DFT results

At the HSE06 on r2SCAN geometries level, the CTB on (111) in indium monoantimonide (F-43m, no. 216) (rotational twin, under 2% in-plane biaxial compression) shows a step in an electron's potential energy across the fault (going towards the cation face) of -0.004 eV.

According to PBEsol on r2SCAN geometries, the I2 stacking fault on (0001) in GaN (P63mc) (under 3% tensile strain along the plane's normal, counting the work against that constant stress) has a step in an electron's potential energy across the fault (going towards the cation face) of -0.122 eV.